Task: estimate the DFT (r2SCAN) result for AuNa2KO2 (space group I4mm).
Answer: ΔEf -1.19 eV atom⁻¹

Q: What does PBE+U give for Ni9LaGd2 (space group R-3m)?
A: The ΔEf is -0.35 eV atom⁻¹.

Task: estimate the DFT (r2SCAN) result for GeO2 (space group P41212).
Answer: ΔEf -1.73 eV atom⁻¹
Experiment gives GeO2 (phase not stated) a formation enthalpy of -580 kJ/mol (298 K).

Task: estimate the DFT-PBE result for AlScAg2O4 (space group P-6m2).
Answer: ΔEf -2.05 eV atom⁻¹

Task: estimate the rev-vdW-DF2 result for 1T-PtTe2.
Answer: ΔEf -0.31 eV atom⁻¹
When it is measured, the formation enthalpy is -14 kcal/mol (298 K).

Q: What does PET-OMat-S (machine-learned potential) give for In4CN3 (space group Pm-3m)?
A: The ΔEf is 0.59 eV atom⁻¹.

Q: What does PBE+rVV10L give for AlSc2Sb3 (space group P-6m2) (remark: doubtful: it includes the strain energy of another functional's geometry)?
A: The ΔEf is -0.50 eV atom⁻¹.

Q: What does PBE+D2 give for MnCl2 (space group C2/m) (remark: doubtful: it includes the strain energy of another functional's geometry)?
A: The ΔEf is -1.15 eV atom⁻¹.
Experimentally, MnCl2 (CdCl2 type, R-3m) has a formation enthalpy of -115.2 kcal/mol (298 K).

Task: estimate the DFT-PBEsol result for W2NbSi6 (space group C222).
Answer: ΔEf -0.48 eV atom⁻¹

Task: estimate the DFT (r2SCAN) result for AlInSe3 (space group R32) (remark: doubtful: it includes the strain energy of another functional's geometry).
Answer: ΔEf -0.76 eV atom⁻¹

Q: What does DFT-PBE give for PtMgAs2 (space group R3m)?
A: The ΔEf is -0.10 eV atom⁻¹.

Task: estimate the SevenNet-l3i5 (machine-learned potential) result for Pb2AsNbO6 (space group Pmm2).
Answer: ΔEf -1.59 eV atom⁻¹

Task: estimate the DFT-PBEsol result for Gd2MnFeSi2 (space group P-4m2).
Answer: ΔEf -0.63 eV atom⁻¹

Q: What does PBE+U give for Mn2CdP2O10 (space group Fddd)?
A: The ΔEf is -2.12 eV atom⁻¹.

Task: estimate the DFT (LDA) result for GeGaInTe4 (space group I-4m2).
Answer: ΔEf -0.07 eV atom⁻¹

Task: estimate the DFT-PBE result for Zn2MgS2Se (space group P3m1).
Answer: ΔEf -0.97 eV atom⁻¹

Q: What does DFT-PBE give for NbHfO4 (space group P21) (remark: doubtful: it includes the strain energy of another functional's geometry)?
A: The ΔEf is -2.90 eV atom⁻¹.

Task: estimate the PET-OMat-S (machine-learned potential) result for Ga3InAl2N6 (space group P31m).
Answer: ΔEf -0.73 eV atom⁻¹

Q: What does MACE-MPA-0 (machine-learned potential) give for TaSi4C5 (space group P3m1)?
A: The ΔEf is -0.14 eV atom⁻¹.

Task: estimate the DFT-PBE result for Nb3AsP2 (space group Cm) (Cm order with 50% unlike pairs) (remark: doubtful: it includes the strain energy of another functional's geometry).
Answer: ΔEf -0.91 eV atom⁻¹

Q: What does DFT (LDA) give for Ag3Cu2NiPb2 (space group Amm2) (remark: doubtful: it includes the strain energy of another functional's geometry)?
A: The ΔEf is 0.19 eV atom⁻¹.

Q: What does DFT-PBE give for In2AlP2As (space group Cm) (remark: doubtful: it includes the strain energy of another functional's geometry)?
A: The ΔEf is -0.34 eV atom⁻¹.

Q: What does DFT (LDA) give for TaHf2C3 (space group I4/mmm)?
A: The ΔEf is -0.94 eV atom⁻¹.

Task: estimate the PBE+U result for CoCdPO5 (space group C2).
Answer: ΔEf -1.91 eV atom⁻¹

Task: estimate the DFT (r2SCAN) result for Mg3Cd3S5Se (space group P3m1).
Answer: ΔEf -1.22 eV atom⁻¹

Task: estimate the DFT-PBEsol result for Mo2WTaSi8 (space group I-4m2).
Answer: ΔEf -0.53 eV atom⁻¹

Q: What does AM05 give for SnSi2CGe2 (space group I-4m2) (remark: doubtful: it includes the strain energy of another functional's geometry)?
A: The ΔEf is 0.42 eV atom⁻¹.

Q: What does PBE+D3 give for Ga3Al3PAs5 (space group P3m1) (remark: doubtful: it includes the strain energy of another functional's geometry)?
A: The ΔEf is -0.43 eV atom⁻¹.

Task: estimate the DFT (LDA) result for TlCoMnNb (space group F-43m) (remark: not the ground state; doubtful: it includes the strain energy of another functional's geometry).
Answer: ΔEf 0.24 eV atom⁻¹

Task: estimate the optB88-vdW result for W2SeTe3 (space group P-3m1) (P-3m1 order with 20% unlike pairs) (remark: doubtful: it includes the strain energy of another functional's geometry).
Answer: ΔEf -0.06 eV atom⁻¹

Task: estimate the SCAN result for Zr2SrBaO6 (space group P4/mmm) (remark: doubtful: it includes the strain energy of another functional's geometry).
Answer: ΔEf -3.66 eV atom⁻¹

Q: What does DFT (LDA) give for In4CdAs4S (space group R3m) (remark: doubtful: it includes the strain energy of another functional's geometry)?
A: The ΔEf is -0.30 eV atom⁻¹.